Simulation summary

compound  space group  system  method  lowest optical phonon frequency at Γ (imaginary shown as negative) [cm⁻¹]
AlIrRuHf  F-43m  fixed TiRuIrAl cell  rev-vdW-DF2  199.7